HfTe5(021)/Ge2ON2(100) interface; r2SCAN+rVV10 (remark: this method failed a lab check: work of separation); interfacial work of separation 1.23 J m⁻²
interfacial As-site S in the In0.5Al0.5As/In0.5Ga0.5As(001) heterostructure, areal density 1.44 × 10¹⁴ cm⁻²; DFT (r2SCAN); E_rel (As site, In0.5Ga0.5As interior, main interface site = 0) -0.02 eV; relative energy ΔE (substituting for As in In0.5Ga0.5As atomic layer 7, main interface site = 0) -0.01 eV; energy relative to the main interface site (As site, third atomic layer of In0.5Ga0.5As) 0.04 eV; relative energy E_rel at the arsenic site in the 1st atomic plane of In0.5Ga0.5As (main interface site taken as zero) 0.00 eV; energy for As-site substitution in the second In0.5Al0.5As atomic layer with respect to the main interfacial site 0.01 eV; E_rel (As site, In0.5Al0.5As interior, main interface site = 0) 0.06 eV